DFT results

Crystal	Case	Functional	Remark	Infrared intensity (per cell, field normal to the surface) [km/mol]
OH-terminated α-cristobalite SiO$_{2}$(101) with 4.9 single Si-OH groups per nm²	band of the antisymmetric C-H stretch of CH3 bonded to Si (4 modes per cell) at the reacting site after the step O-H* + SiMe3(NC4H8) → O-SiMe2(NC4H8)* + CH4, cell area 1.6 nm²	r2SCAN+rVV10	not checked against measurements; the product may have lower forms	8.6